{"formula": "NiAl", "sg": "Pm3̄m", "case": "Rh_Ni", "xc": "r²SCAN", "remark": "not checked against measurements", "Rh impurity formation energy, referenced to bulk Rh and bulk Ni [eV]": -0.71}
{"formula": "gas-phase dissociative electron attachment e⁻ + NEtMe → NEt⁻ + CH3", "case": "parent molecule: ethylmethylaminyl radical", "xc": "PBE0-D3(BJ)//ωB97X-D3(BJ)", "remark": "not checked against measurements", "thermochemical threshold at 0 K [eV]": 2.92}